With optB88-vdW//rev-vdW-DF2, we obtain for Pd9Si2 (Pnma) (remark: not checked against measurements; counts from a falsely ferromagnetic state of an element) a harmonic ΔG of formation at 200 °C of -0.413 eV per atom, a harmonic ΔG of formation at 300 °C of -0.416 eV per atom and a harmonic ΔG of formation at 400 °C of -0.418 eV per atom. Calculations on the H-transfer step from adsorbed CHNH to the Ru(0001) surface, CHNH* → HCN* + H* with rev-vdW-DF2 (remark: this method missed its lab check) yield a reaction barrier measured from the adsorbed reactant of 1.26 eV. With r²SCAN+rVV10, we obtain for a zero-bias (short-circuit) wurtzite Al₀.₆₇Sc₀.₃₃N(0001) capacitor with two SrO-terminated SrMoO₃(001) contacts (8 cation planes thick, ordered alloy with zigzag chains of the rarer cation, cubic perovskite SrMoO3 strained to fit the film, abrupt single-domain model, planes counted from the interface that the polarization points away from) (remark: not checked against measurements; an electrode reconstructed) a N(E_F) in cation plane 1 of 0.0020 per eV per cation, a N(E_F) in cation plane 2 of 0.00034 per eV per cation, a N(E_F) in cation plane 3 of 8.6e-05 per eV per cation, a N(E_F) in cation plane 4 of 0.00033 per eV per cation, a N(E_F) in cation plane 5 of 0.0017 per eV per cation and a N(E_F) in cation plane 6 of 0.0065 per eV per cation. With transition-state theory on optB88-vdW//r²SCAN+rVV10, we obtain for MoCl5 adsorbed on a full inhibitor layer of butanethiol (bound by BuSH → C4H9S* + ½ H2; 5.9 per nm²), less one molecule per cell, on clean (110) surface of molybdenum (1.54 nm² slab cell, gas phase at 10 Pa) (remark: not checked against measurements; it binds more strongly between the inhibitors; the adsorbed precursor is ionized, so this holds only at about one per cell; with estimated vibrations) a log10 of the equilibrium fractional coverage by the intact molecule at 400 °C, ignoring reactions of -0.1. With BEEF-vdW on rescaled rev-vdW-DF2 geometries, we obtain for inward hopping of O atoms at the NiAl(110) surface with Al/Ni termination (10.0 at./nm² of adsorbed O (7 per simulation cell), weakest-bound atom migrating from the shallower (≤ 2.15 Å) to the deeper (2.15–4.3 Å) subsurface region, most stable site in each, others as surface spectators) (remark: not checked against measurements) an overall activation barrier E_a (not ZPE-corrected) of 1.46 eV. With DFT-r2SCAN, we obtain for a Ga atom (bonded to 4 O; 3.39 Å from the defect) at interstitial H (charge -1; as H on metal; nearest metals Zn at 1.8 Å, In at 2.0 Å, Zn at 2.1 Å, Ga at 3.1 Å and Ga at 3.4 Å) in a-InGaZnO₄ model prepared by cooling at 3 K/ps (remark: such values missed their lab check; a learned potential made the glass; usually not the lowest form at this charge; includes a lasting rearrangement of the glass) a ⁷¹Ga C_Q of -16.0 MHz and a quadrupolar asymmetry parameter η_Q of 0.89. Calculations on the reaction C4H7O* → C3H7* + CO* at a full inhibitor layer of butanal (bound by butanal → C4H7O* + H*; 3.8 per nm²) on bare C54-TiSi2(001) (1.57 nm² cell) with r²SCAN+rVV10 (remark: this method missed its lab check on layers' densities and losses; the products may lie far above their lowest places; the slab has a lower form) yield a ΔE_rxn to the adsorbed products of 1.34 eV. With r²SCAN+rVV10, we obtain for the reaction Ta(NMe2)5 → C10H29N5Ta* + H* (by C-H scission; Ta(NMe2)5 = pentakis(dimethylamido)tantalum) at a full inhibitor layer of acetylacetone (enol) (bound by Hacac → C5H7O2* + ½ H2; 2.7 per nm²), less one molecule per cell, on clean (111) surface of copper (slab cell with a surface area of 1.48 nm²) (remark: an unconfirmed saddle; the inhibitors move aside, over an unknown barrier) an atoms-in-molecules (AIM) charge of the reacting C atom at the transition state of 0.57 e and an atoms-in-molecules (AIM) charge of the reacting H atom at the transition state of -0.23 e.